DFT results

We ran transition-state theory on HSE06-D3(BJ)//r2SCAN+rVV10 on the reaction O-H* + Hf(NEtMe)4 → O-Hf(NEtMe)3* + HNEtMe (Hf(NEtMe)4 = tetrakis(ethylmethylamido)hafnium) at a full inhibitor layer of (dimethylamino)trimethylsilane (bound by SiMe3(NMe2) + H* → SiC3H9* + C2H7N; 2.8 per nm²) on a-SiO2 with an OH site density of 4.1 sites/nm² (in-plane cell area 1.45 nm², pressure of the gas 10 Pa) (remark: not checked against measurements; an unconfirmed saddle; one patch of a glass that a learned potential made; the slab has a lower form; with estimated vibrations) and found that its Arrhenius activation energy of the reaction from the adsorbed state (250 °C) is 2.01 eV, its log10 of the rate constant of the reaction from the adsorbed state in s⁻¹ (250 °C) is -10.7, its log10 of the reverse rate constant in s⁻¹ (250 °C) is 6.9 and its log10 of the reaction probability per collision (250 °C) is -24.8.